DFT results

formula; system; theory; remark; result
a-SiO2 with a surface Si-CH3 concentration of 4.1 × 10¹⁴ cm⁻²; etch step (*O)2Si(CH3)2 + HF(g) + NH3(g) → (*O)SiF(CH3)2 + *OH + NH3(g) (HF breaking the Si-O back bond, with NH3 as the proton's relay), at the Si that starts bonded to O at 1.64, O at 1.65, C at 1.84 and C at 1.85 Å, whose 1.64 Å bond breaks, 1.45 nm² cell; r2SCAN+rVV10; "this method missed its lab check on barriers; may include the release of crowding strain; one patch of a glass that a learned potential made; one site of one small amorphous model"; "activation barrier relative to the adsorbed reactants 0.81 eV; energy of the transition state with respect to the infinitely separated reactants -0.41 eV; transition-state energy relative to the adsorbed products 0.74 eV"
polar orthorhombic HfO2 (space group Pca2_1) with 3.12% of the cations replaced by Al and 1.56% of the anions replaced by H; stress-free, one quasi-random Hf31AlO63H cell, single domain, axis 1 the long one and 3 along the polarization as counted from fluorite; HSE06; not checked against measurements; "e33 piezoelectric coefficient -1.46 C m⁻²; e31 piezoelectric coefficient -2.00 C m⁻²; e32 piezoelectric coefficient -1.46 C m⁻²; e15 piezoelectric coefficient -0.38 C m⁻²; e24 piezoelectric coefficient 0.53 C m⁻²"